DFT results

| crystal | symmetry | case | theory | remark | result |
|---|---|---|---|---|---|
| MoF on Mo(110) with 8.0 preadsorbed N atoms per nm² | - | 1.12 nm² cell | rev-vdW-DF2 | - | q_Bader(ads) 0.78 e; change in work function due to adsorption -0.03 eV; ω_max of the adsorbate (harmonic) 642 cm⁻¹ |
| a-InZnO (In:Zn = 2:1) | - | O atom (bonded to 3 In and 1 Zn at 1.91 to 2.21 Å), defect-free, quenched sample 2 | DFT (r2SCAN) | such values missed their lab check; a learned potential made the glass | ¹⁷O quadrupolar coupling constant C_Q 3.32 MHz; asymmetry parameter of the nuclear quadrupole interaction 0.55 |
| amorphous InGaZnO₄ cooled from the melt at 3 K/ps | - | In atom (bonded to 6 O; 3.86 Å from the defect) at interstitial H (charge -1; as a hydroxyl; nearest metals Ga at 2.4 Å, In at 2.5 Å, Zn at 2.6 Å, In at 2.6 Å and Ga at 3.5 Å) | DFT (r2SCAN) | such values missed their lab check, which had only other elements; a learned potential made the glass; metals trap two of the electrons, and in HSE06 such forms are almost never as stable as charge +1; includes a lasting rearrangement of the glass | ¹¹⁵In nuclear quadrupole coupling constant (C_Q) 327 MHz; asymmetry parameter of the nuclear quadrupole interaction 0.41 |
| AlRu | Pm3̄m | [011]-oriented step edge on the aluminum-terminated (100) face, unreconstructed, one layer high, from the vicinal (2 -1 1) surface with terraces 4.2 Å wide, second lowest-energy edge termination in PBEsol at midway chemical potentials, whose least coordinated atom is Al with 4 neighbours, with 1 more Al atom per period than the crystal and its terraces would have, for the Al atom with 4 neighbours within 3.09 Å | DFT (PBEsol) | - | outward displacement from the bulk position normal to the vicinal surface -0.22 Å; mean bond strain with respect to the bulk crystal -4.6 % |
| Ru | P63/mmc | free-standing 0.7 nm thick (10-10) film, 6 atomic layers, both faces Ru-terminated and cut 0.78 Å above the next layer | PBEsol on rescaled r²SCAN geometries | not checked against measurements | excess energy with respect to bulk at 0 K 0.802 eV/atom; excess energy per unit nominal surface area at 0 K 3.38 J m-2 |
| gaseous Zr(iPr)(OMe)3⁺ | - | doublet, cation of: isopropyltrimethoxozirconium | ωB97X-D3(BJ) | - | Zr(center)–C(ligand) distance 2.473 Å; Zr(center)–O(ligand) distance 1.885 Å; minimum bond angle θ(C–Zr–O) 105 degrees; maximum C-Zr-O angle 109 degrees; O-Zr-O bond angle (min.) 112 degrees; largest O–Zr–O bond angle 113 degrees |
| cubic In₂O₃ | - | oxygen monovacancy (V_O), charge +2, no free-carrier scattering, 1e20 defects/cm³ | PBEsol (partly with r²SCAN force constants) + T-matrix and Boltzmann transport | the same calculation in r2SCAN missed its lab check on dopants that give free carriers; the defect's scattering is probably a little low; the change in the bonds probably reaches beyond the atoms calculated; a lower structure may have been missed; this charge state may not be the stable one | relative decrease in lattice thermal conductivity κ_L at 300 K 13 %; defect contribution to the thermal resistivity at 300 K 12 m K/kW |
| Cu₂SrSb₂ | P4/nmm | r2SCAN structure | r²SCAN + SOC + Boltzmann transport with a constant mean free path | the same calculation in r2SCAN missed its lab check; so anisotropic that a polycrystal's value can lie far from the mean | apparent carrier concentration from the magnitude of the mean Hall coefficient at 295 K 1.06 ×10²² cm⁻³; μ_H/λ at 295 K (mean free path λ in nm) 2.92 cm² V⁻¹ s⁻¹ |
| α-cristobalite SiO₂(101) surface with 4.9 single silanol groups per nm² | - | band of the antisymmetric deformation of CH3 bonded to O (2 modes per cell) at the reacting site after the step O-H* + Si(nPr)(OMe)3 → O-Si(nPr)(OMe)2* + MeOH, 1.6 nm² cell | DFT (PBEsol) | not checked against measurements; the product may have lower forms; rough, from few k-points | IR band intensity per simulation cell (sum over both field directions parallel to the surface) 20 km/mol |
| Si dangling bond (backed by two Ge and one O) with B in place of the Si near the interface of HfO2/SiO2 on Si0.75Ge0.25(001) strained to Si | - | 0.4 Å into the Si0.75Ge0.25 from interface 4, the lower (001) face of Si0.75Ge0.25 against SiO2 | DFT (r2SCAN) | one site in one model; shallow levels aren't counted | stable charge from the valence band maximum to the conduction band minimum of Si₀.₇₅Ge₀.₂₅ 0.00 e |
| a-Al₂O₃ slab with 7.2 surface OH per nm² | - | reaction C4H11O3Si* + H* → C4H10 + H2O3Si* at a full inhibitor layer of butyltrihydroxysilane (bound by Si(nBu)(OH)3 + OH* → SiC4H11O3* + H2O; 3.6 per nm²), 1.11 nm² cell | optB88-vdW//r²SCAN+rVV10 | r2SCAN+rVV10 missed its lab check on layers' densities and losses; a higher saddle may lie on the way; one patch of a glass that a learned potential made; the slab has a lower form | activation energy (E_act) 1.97 eV |
| amorphous In-Ga-Zn oxide (In:Ga:Zn = 2:2:1) | - | O atom (bonded to 1 In, 2 Ga and 1 Zn at 1.86 to 2.24 Å), defect-free, quenched sample 1 | r²SCAN with semicore states | such values missed their lab check; a learned potential made the glass | ¹⁷O quadrupolar coupling constant C_Q 3.29 MHz |
| the reaction CH3C(O)CHO* + O* → CH3C(O)CO* + OH* on Cu(111) | - | - | harmonic transition-state theory on optB88-vdW//rev-vdW-DF2 | the same calculation in rev-vdW-DF2 missed its lab check on barriers | log10 of the forward rate coefficient in s⁻¹ per surface site at 200 °C, for unit coverages of the reactants 2.9; log10 of the forward rate coefficient in s⁻¹ per surface site at 300 °C, for unit coverages of the reactants 4.9; log10 of the forward rate coefficient in s⁻¹ per surface site at 400 °C, for unit coverages of the reactants 6.3; log10 of the reverse rate constant in s⁻¹ at 300 °C, per site at unit coverages 3.5 |
| o-HfO₂ | Pca2₁ | complex of a vacant Hf site and a vacant O site (Va_{Hf}–Va_{O}), charge -1, spin 1/2, on the O site with 3 Hf at a mean 2.10 Å, about C1 symmetry, nucleus: Hf with 8 O at 2.05 to 2.71 Å, 2.71 Å from the atom with the most spin | hybrid DFT (HSE06) | this charge is never the stable one; the electron may be partly the host's own; the isotropic part lacks core polarization | Hf-177 isotropic HFCC -8.09 MHz; axial hyperfine constant b of hafnium-177 with A∥ = a + 2b -0.40 MHz |
| [VO(H₂O₂)(O₂)(H₂O)₃]⁺(aq) | - | pentagonal bipyramidal, singlet, ligand bound by 2 O and 1 OH, protonated at O and coordinated O; ligand, in any protonation state: peroxide | B3LYP-D4/C-PCM with 12 explicit outer waters | - | average V–O(ligand) bond length 1.855 Å; mean bond length from V to the ligand's OH 2.210 Å; mean V–oxo bond distance 1.581 Å; average V–OH₂ bond length 2.114 Å; hydrogen-bond number N_HB (donor: solute, acceptor: outer waters) 7; count of accepted hydrogen bonds from outer-sphere water 2 |
| gaseous Ir(OH)3 | - | name: trihydroxoiridium | ωB97M-V//ωB97X-D3(BJ) | not checked against measurements; spin-contaminated | vertical electron detachment energy of the anion 2.32 eV |
| 3C-SiC | F-43m | La on Si's site, charge -1, no free-carrier scattering, 1e20 defects/cm³ | r²SCAN + T-matrix and Boltzmann transport | this method missed its lab check on dopants that give free carriers; the defect's scattering is probably a little low; may not be converged in the phonon mesh | thermal conductivity (lattice part, 200 K) 206 W/(m K); thermal conductivity (lattice part, 400 K) 144 W/(m K); thermal conductivity (lattice part, 600 K) 110 W/(m K) |
| gas-phase reaction BH2(OMe) → BH(OMe) + H | - | - | a collision-limit estimate on CCSD(T)//PBE0-D3(BJ) | not checked against measurements | log10 of an upper bound on the high-pressure rate constant in s⁻¹ at 200 °C -31.2; log10 of an upper bound on the high-pressure rate constant in s⁻¹ at 300 °C -22.8; log10 of an upper bound on the high-pressure rate constant in s⁻¹ at 400 °C -16.9 |
| fluorinated monoclinic HfO2(-111), with 18.3 F per nm² | - | reaction Hf* + 4 F* + 3 CH3OH(g) → Hf vacancy + HfF(OCH3)3(g) + 3 HF(g) at a top Hf atom (originally bonded to already come out onto the surface, 6.3 Å from its site, and has 6 F), in a rebuilt form of the surface, 1.31 nm² cell | rev-vdW-DF2//r²SCAN+rVV10 | r2SCAN+rVV10 missed its lab check on which materials etch; the surface has many rebuilt forms, and lower ones may exist; the surface is metastable, as it has a lower form | ΔE_rxn per atom removed (overall reaction) 3.48 eV |
| gaseous LuI2 | - | name: lutetium diiodide | B2GP-PLYP-D3(BJ)//ωB97X-D3(BJ) | not checked against measurements; probably a little low, as the bonds to iodine come out too short | vertical EA 1.62 eV; vertical electron detachment energy of the anion 1.86 eV |
| zirconium-doped tetragonal HfO₂ (P42/nmc) at 50% cation substitution, dopants stacked in consecutive adjacent cation planes normal to the polar structure's b axis | - | stress-free, Hf16Zr16O64 cell | DFT (r2SCAN) | - | shortest cell edge in the pseudocubic setting 5.075 Å; intermediate edge length of the pseudocubic cell 5.075 Å; longest pseudocubic lattice constant 5.213 Å |
| one Re atom on free-standing monolayer 1H-MoS2 with a vacancy of one Mo and three of its S neighbours (cut from the upper face) | - | - | HSE06+rVV10 on r²SCAN+rVV10 geometries | the same calculation in r2SCAN+rVV10 missed its lab check | most favorable site energy, adatom on the perfect sheet as reference -6.64 eV |
| gaseous Mo(PF3)4⁻ | - | doublet, anion of: tetrakis(trifluorophosphine)molybdenum | ωB97X-D3(BJ) | - | vibrational zero-point energy 1.137 eV |
| wurtzite AlN(0001) slab between two IrAl(110) contacts held at equal potential | - | 8 cation planes thick, CsCl-type IrAl strained to fit the film, abrupt single-domain model, polarized from bottom to top, with one N moved from the film's outermost layer into the electrode at the bottom interface, one per 83 Å², neutral cell | PBEsol with a finer k-mesh on r²SCAN+rVV10 geometries | not checked against measurements; the electrode is strained by up to 5.8%; an electrode reconstructed | N transfer energy from the film into the electrode 3.18 eV |